First-principles data

At the r²SCAN+rVV10 level, the (0001) surface of hexagonal MgMnCo$_3$Ge (P6$_3$mc) shows a surface energy per unit area of 1.91 J/m2.

According to r²SCAN+U, the (10-14) surface of rhombohedral MgTi$_4$V$_7$O$_{16}$ (R-3m) has a surface energy per unit area of 1.58 J/m2.

According to r²SCAN, the (150) surface of orthorhombic HfFe (Cmcm) has a surface energy per unit area of 1.99 J/m2.

At the r²SCAN+rVV10 level, the (01-1) surface of triclinic Cs$_{10}$Rb$_2$TiPb$_5$Sn$_3$S$_4$ (P1) (remark: may be polar) shows a surface energy per unit area of 0.26 J/m2.

At the r²SCAN level, the (110) surface of KBaNbMoO6 (Fddd) shows a surface energy per unit area of 1.10 J/m2.

According to PBEsol, the (20-21) surface of trigonal ZrTi$_3$Mn$_8$ (P3m1) (spin polarisation off) has a surface energy per unit area of 3.19 J/m2.

According to r²SCAN, the (114) surface of triclinic KLiLa$_5$MoTc$_4$O$_{18}$ (P1) (remark: may be polar) has a surface energy per unit area of 1.31 J/m2.

At the r²SCAN+rVV10 level, the (010) surface of Sr3Sn2S7 (Pbam) shows a surface energy per unit area of 0.68 J/m2.

According to r²SCAN+rVV10, the (103) surface of tetragonal Zn$_4$P$_2$S (P4$_2$/nmc) has a surface energy per unit area of 0.72 J/m2.

At the r²SCAN level, the (551) surface of K2PtCl6-type K$_2$SiH$_6$ shows a surface energy per unit area of 0.24 J/m2.

At the r²SCAN level, the (01-16) surface of trigonal Nb$_2$W$_3$Mo$_4$ (P-3m1) shows a surface energy per unit area of 3.30 J/m2.

At the r²SCAN level, the (100) surface of Cs2XeF6 (Cmce) (remark: perhaps lowered by a distortion) shows a surface energy per unit area of 0.03 J/m2.

According to r²SCAN, the (101) surface of orthorhombic HfMnP (Pnma) has a surface energy per unit area of 2.17 J/m2.

At the r²SCAN level, the (111) surface of cubic NiBe (P2$_1$3) (spin polarisation off) shows a surface energy per unit area of 2.43 J/m2.

At the r²SCAN level, the (001) surface of Zr2VMo5N3 (P4/mmm) shows a surface energy per unit area of 1.76 J/m2.

At the r²SCAN level, the (10-17) surface of Fe5Co3Ni2 (R-3m) shows a surface energy per unit area of 2.37 J/m2.